Calculated properties

[PBEsol] V₁₂NiSi₃ (Pmmm), neutral vacancy on the Si sublattice (v_Si) (site 2 of 2), 32-atom supercell, referenced to the pure elements: formation energy = 4.83 eV
[MACE-MPA-0 (machine-learned potential)] Ga6AlPAs6 (R3m), neutral Ga vacancy (site 3 of 6), 42-atom cell, from the pure elements: formation energy = 2.71 eV
[HSE06] Al₅P₄Sb (Cm), neutral vacancy on the Al sublattice (VAl) (site 3 of 5), 50-atom supercell, referenced to the pure elements: formation energy = 3.47 eV
[LDA] Ga₂Al₂BAs₅ (Cm), neutral vacancy on the Al sublattice (VAl) (site 1 of 2), 30-atom supercell, referenced to the pure elements (remark: doubtful: it includes the strain energy of another functional's geometry): formation energy = 3.60 eV
[vdW-DF2] UFeGa₅ (P4/mmm), neutral vacancy on the Ga sublattice (VGa) (12-fold site), 28-atom supercell, referenced to the pure elements (remark: doubtful: it includes the strain energy of another functional's geometry): formation energy = 0.76 eV
[HSE06] LaAg6Al6 (C2/m), neutral Ag vacancy (site 2 of 3), 26-atom cell, from the pure elements (remark: doubtful: it includes the strain energy of another functional's geometry): formation energy = 1.07 eV
[PET-OMat-S (machine-learned potential)] SrCa₈Sb₆ (R3̄), neutral Ar interstitial defect (Arᵢ), 30-atom supercell, referenced to the pure elements: formation energy = 0.52 eV
[PBEsol] Si₂GeSn (I2₁2₁2₁), neutral antisite Si on the Ge sublattice (SiGe), 32-atom supercell, referenced to the pure elements: formation energy = 0.10 eV
[PET-OMat-S (machine-learned potential)] FeRh₄ (I4/mmm), neutral N interstitial defect (Nᵢ), 25-atom cell, Rh-rich growth conditions (remark: not the ground state): formation energy = 0.83 eV
[PBEsol] strontium zinc oxide (P3₁21), neutral native Zn interstitial (Znᵢ), 36-atom supercell, referenced to the pure elements: formation energy = 2.39 eV
[r2SCAN] Ca₃PdIn₃Ge₂ (P31m), neutral antisite Pd on the Ge sublattice (PdGe), 27-atom supercell, referenced to the pure elements: formation energy = -0.23 eV
[PBEsol] PdNiAuIn (Pmmm), neutral antisite Ni on the In sublattice (NiIn), 32-atom supercell, referenced to the pure elements: formation energy = 1.79 eV
[r2SCAN+SOC] CaLaPd₂As₂ (P3̄m1), neutral vacancy on the Pd sublattice (VPd), 24-atom supercell, referenced to the pure elements: formation energy = 1.06 eV
[HSE06] Be12Nb (I4/mmm), neutral Be vacancy (14-fold site), 52-atom cell, Nb-rich (remark: doubtful: it includes the strain energy of another functional's geometry): formation energy = 1.61 eV
[PBEsol] Zr₂AuC (P6₃/mmc), neutral vacancy on the C sublattice (VC), 32-atom supercell, referenced to the pure elements: formation energy = 2.36 eV
[r2SCAN] LaRu2SiAs (I4mm), neutral As vacancy, 25-atom cell, from the pure elements: formation energy = 4.72 eV
[HSE06] VTaCSi (P-3m1), neutral Ta vacancy, 32-atom cell, from the pure elements (remark: doubtful: it includes the strain energy of another functional's geometry): formation energy = 3.18 eV
[r2SCAN] AuCu₄In (F4̄3m), neutral antisite Au on the In sublattice (AuIn), 24-atom supercell, referenced to the pure elements: formation energy = 0.36 eV
[WC] Mg₃S₂Se (Cc), neutral vacancy on the Mg sublattice (VMg) (site 3 of 3), 48-atom supercell, referenced to the pure elements (remark: doubtful: it includes the strain energy of another functional's geometry): formation energy = 5.84 eV
[MACE-MPA-0 (machine-learned potential)] LaZrCo₁₀ (Pmmm), neutral vacancy on the Co sublattice (VCo) (site 1 of 5), 24-atom supercell, referenced to the pure elements: formation energy = 1.57 eV
[PBEsol] Pb₇S₃SeTe₃ (Cm), neutral vacancy on the Te sublattice (VTe) (site 1 of 3), 42-atom supercell, referenced to the pure elements: formation energy = 1.89 eV
[SevenNet-0 (machine-learned potential)] Hf₂ZrNi₄Si₄ (C2/m), neutral vacancy on the Ni sublattice (VNi), 33-atom supercell, referenced to the pure elements: formation energy = 1.53 eV
[HSE06] Ti₁₀Si₇ (P3̄1m), neutral O interstitial defect (Oᵢ), 34-atom cell, Si-rich growth conditions (remark: doubtful: it includes the strain energy of another functional's geometry): formation energy = -4.06 eV
[r2SCAN+rVV10] Pt₂NiCu₅ (Pbam), neutral antisite Pt on the Ni sublattice (PtNi), 32-atom supercell, referenced to the pure elements: formation energy = -0.16 eV